DFT results

GGA-PBEsol run on Co7Ta (#225) finished: net magnetic moment = 1.1 μB/atom
MGGAC run on CrMgF5 (#15), up-up-down-down spin configuration finished: net magnetic moment = 0.0 μB/atom
HSE03 run on CuCl2, isolated sheet, uniaxial strain of -2.4% in the sheet plane, transverse to the shortest primitive vector finished: net magnetic moment = 0.3 μB/atom
PBEsol+D3(BJ) run on Cu2LiF6 (#150) finished: net magnetic moment = 0.0 μB/atom
HSE03 run on Pd6CoFe (#123), biaxial ε∥ = -1.5%, (001) plane finished: net magnetic moment = 1.0 μB/atom
GGA-PBEsol run on Ni3Ag2Cu2 (C2/m), on the lattice of Pd3Ag2Cu2 finished: net magnetic moment = 0.1 μB/atom
r2SCAN+rVV10+SOC run on NbReS3Se (P3m1) finished: net magnetic moment = 0.2 μB/atom
MS1 run on CuSiO3 (R-3) finished: net magnetic moment = 0.2 μB/atom
HSE run on MnPbSb2O8 (Cmmm) finished: net magnetic moment = 0.3 μB/atom
HISS run on LaNiO6Br (P312) (remark: not the ground state) finished: net magnetic moment = 0.2 μB/atom
GGA-PBEsol run on Co3PtPd (R3m), spins ferromagnetic finished: net magnetic moment = 1.2 μB/atom
GGA-PBEsol run on HoNaRb2F6 (#87) finished: net magnetic moment = 0.4 μB/atom
GGA-PBEsol run on Ni2Fe3Mn2 (#107), -3% biaxial strain parallel to (110), zero out-of-plane strain (remark: doubtful: the cells may be in different spin or electronic states, so their differences needn't come from the stated change) finished: net magnetic moment = 0.4 μB/atom
TASK run on Pu2O2S (P-3m1) finished: net magnetic moment = 2.0 μB/atom
r2SCAN+rVV10 run on Al4CoCdO8 (#216) finished: net magnetic moment = 0.2 μB/atom
r²SCAN run on full-Heusler GaCo2Zr, biaxial ε∥ = +1%, (001) plane finished: net magnetic moment = 0.3 μB/atom
r²SCAN run on AlCr2Zr2C3 (#194) finished: net magnetic moment = 0.5 μB/atom
WC run on CoTlCl3 (#194), ↑↓↑↓ spin order finished: net magnetic moment = 0.0 μB/atom
HSE run on CrCsP2S7 (#5) finished: net magnetic moment = 0.3 μB/atom
HSE run on Ga2Mn2Se5 (#164) (remark: not the ground state) finished: net magnetic moment = 1.1 μB/atom
rSCAN run on CoMn2Cr (#225) (remark: doubtful: the run may have ended in a false, metastable or unconverged electronic or spin state) finished: net magnetic moment = 2.8 μB/atom
HSE run on FeCaTeO6 (#149), spin spiral, turn angle 120° finished: net magnetic moment = 0.0 μB/atom
r²SCAN run on IrFeMg (#74), up-up-down-down spin configuration finished: net magnetic moment = 0.0 μB/atom
GGA-PBEsol run on CrCu4Te3Se (#8) finished: net magnetic moment = 0.2 μB/atom